Computed values

| crystal | space group | theory | result |
|---|---|---|---|
| Mg₁₂Cu₂Zn₇(21̄1̄1) surface | P3̄ | r2SCAN | surface energy per unit area 0.8 J/m^2 |
| BeZnSi₂As₄ | Pc | HSE06 | average volume per atom 20 Å3/atom |